LaNi2Ga [R-3m], nickel-site cobalt, 1 in 16
functional: DFT-r2SCAN
D(E) averaged from about 0.4 eV below to about 0.4 eV above E_F: 0.685 states/eV per atom

WSn3S4Se4 [R3m]
functional: DFT-HSE06
D(E) averaged from about 0.4 eV below to about 0.4 eV above E_F: 0.334 states/eV per atom

rock-salt ScSe [Fm-3m], scandium-site lanthanum, 1 in 16
functional: DFT (LDA)
D(E) averaged from about 0.4 eV below to about 0.4 eV above E_F: 0.658 states/eV per atom

BaCuGe3 [I4mm]
functional: PBEsol+D3(BJ)
D(E) averaged from about 0.4 eV below to about 0.4 eV above E_F: 0.283 states/eV per atom

hcp Al, substitutional germanium, 1.39% Ge
functional: optB88-vdW
remark: doubtful
D(E) averaged from about 0.4 eV below to about 0.4 eV above E_F: 0.474 states/eV per atom

Ti4IrAg [P4/mmm]
functional: r2SCAN-L
D(E) averaged from about 0.4 eV below to about 0.4 eV above E_F: 0.584 states/eV per atom

ScZr4Se8 [R-3m], neutral argon interstitial defect, 26-atom cell
functional: DFT-HSE06
D(E) averaged from about 0.4 eV below to about 0.4 eV above E_F: 0.329 states/eV per atom

φ-AgIn2, silver-site cadmium, 12.5% Cd
functional: DFT-HSE06
D(E) averaged from about 0.4 eV below to about 0.4 eV above E_F: 0.345 states/eV per atom

CaCo6Sb4 [P-6m2]
functional: AM05
D(E) averaged from about 0.4 eV below to about 0.4 eV above E_F: 0.831 states/eV per atom
spin polarization near the Fermi level: -0.70 %
maximum spin magnetic moment on a single atom: 0.022 μB

Nb3Ru4In [R-3m], Sc substituting for Nb (8-fold site), 1 in 12
functional: DFT-PBEsol
D(E) averaged from about 0.4 eV below to about 0.4 eV above E_F: 0.868 states/eV per atom

Sr2MgRh4Ge3 [C222], germanium-site aluminum (4-fold site), 1 in 9
functional: DFT-r2SCAN
D(E) averaged from about 0.4 eV below to about 0.4 eV above E_F: 0.385 states/eV per atom

RuNiCu9Al [P3m1], neutral missing copper atom (next to 3 Al, 10 Cu and 1 Ru), 36-atom cell
functional: DFT-HSE06
D(E) averaged from about 0.4 eV below to about 0.4 eV above E_F: 0.391 states/eV per atom

Ru5CoAl6 [P4/mmm], neutral missing ruthenium atom (site 1 of 3), 24-atom cell
functional: DFT-r2SCAN
D(E) averaged from about 0.4 eV below to about 0.4 eV above E_F: 0.665 states/eV per atom

V3Cu2 [I4/mmm], copper-site zinc, 1 in 10
functional: DFT-r2SCAN
D(E) averaged from about 0.4 eV below to about 0.4 eV above E_F: 0.717 states/eV per atom

Y4PtGa3 [P1]
functional: DFT-PBEsol
D(E) averaged from about 0.4 eV below to about 0.4 eV above E_F: 0.815 states/eV per atom

WSi4C5 [P3m1], silicon-site gallium (site 2 of 4), 1 in 16
functional: DFT-PBEsol
D(E) averaged from about 0.4 eV below to about 0.4 eV above E_F: 0.217 states/eV per atom

W2TiMoTe8 [Pmm2], neutral missing tungsten atom (site 1 of 2), 24-atom cell
functional: DFT-r2SCAN
D(E) averaged from about 0.4 eV below to about 0.4 eV above E_F: 0.620 states/eV per atom

YPt6B2 [P6/mmm], neutral Y vacancy, 54-atom cell
functional: DFT-HSE06
D(E) averaged from about 0.4 eV below to about 0.4 eV above E_F: 0.247 states/eV per atom

Ge3SiC [Cm], carbon-site phosphorus (next to 3 Ge and 1 Si), 1 in 6
functional: DFT-r2SCAN
D(E) averaged from about 0.4 eV below to about 0.4 eV above E_F: 0.109 states/eV per atom

Ta4InC2As [P-6m2], neutral missing arsenic atom, 32-atom cell
functional: DFT-HSE06
D(E) averaged from about 0.4 eV below to about 0.4 eV above E_F: 0.317 states/eV per atom

La4Po3Te [Pm-3m]
functional: AM05+SOC
D(E) averaged from about 0.4 eV below to about 0.4 eV above E_F: 0.779 states/eV per atom

La2SbTe3 [P4/nmm], tellurium-site phosphorus (site 1 of 3), 16.7% P
functional: r2SCAN-L
D(E) averaged from about 0.4 eV below to about 0.4 eV above E_F: 0.232 states/eV per atom

MnAl [Pm-3m], aluminum-site antimony, 1 in 16
functional: v2-sregTM
D(E) averaged from about 0.4 eV below to about 0.4 eV above E_F: 0.925 states/eV per atom
spin polarization near the Fermi level: -78.68 %
total spin moment per cell: 28.11 μB
maximum spin magnetic moment on a single atom: 1.924 μB

Pd5In6 [C2/m], neutral missing indium atom (13-fold site), 33-atom cell
functional: SG4
D(E) averaged from about 0.4 eV below to about 0.4 eV above E_F: 0.381 states/eV per atom